{"compound": "gaseous NiOCl2", "method": "PW6B95-D3(BJ)//ωB97X-D3(BJ)", "energy of the triplet relative to the quintet [kJ/mol]": 18.2}